Calculated properties

| formula | symmetry | case | theory | remark | result |
|---|---|---|---|---|---|
| Zr3MoIn2C2 | P3m1 | - | PET-MAD-S 1.6 (machine-learned potential) | - | bulk modulus B_0 120 GPa |
| tetragonal Ba2CaLaSb2 | P-4m2 | on the lattice of Ba2CaScSb2 | r2SCAN+SOC | doubtful: the average over energy may be far from the value at the Fermi level itself, and can even change the other way | DOS near E_F (about ±0.2 eV) 1.349 states/eV per atom |
| orthorhombic Pb5Si3 | Amm2 | - | r2SCAN | - | crystallographic density D_x 7.187 g/cm3; average nearest-neighbour interatomic distance 2.607 Å; length of lattice vector a 4.495 Å; cell length b 8.049 Å; c lattice constant 14.31 Å; Pb–neighbour distance averaged over the 4 closest atoms 2.962 Å |
| tetragonal Y2PdAg | P4/mmm | +2% biaxial strain in the (110) plane | LDA | - | average volume per atom 21.6 Å^3/atom |
| rhombohedral Cd4SSe2Te | R3m | - | r2SCAN+SOC | - | calculated energy band gap 0.16 eV |
| rhombohedral SbInTe2 | R-3m | - | PET-OMAD-S (machine-learned potential) | - | average volume per atom 30.5 Å^3/atom |
| monoclinic ScAg3As2O8 | C2/m | - | SevenNet-0 (machine-learned potential) | - | average volume per atom 14.0 Å^3/atom |
| Fe3N2 | I4/mmm | -0.75% uniaxial strain along [100] | PBEsol+SOC | not the ground state | calculated energy band gap 0.00 eV |